Computed values

WC (P-6m2), WC-type structure, under a constant hydrostatic pressure of 4 GPa, in shear on (0001) along [1-100], other stresses relaxed, stress and strain counted from the hydrostatic state; r2SCAN; lowest phonon frequency at 14% shear strain (small-supercell wavevectors, translational modes excluded, negative if imaginary) 4.00 THz